monoclinic Sr3Al2O6 (tristrontium aluminate) [#14] | HSE | calculated bandgap: 4.4 eV [measured: Sr3Al2O6 (Pa-3): band gap = 6.3 eV]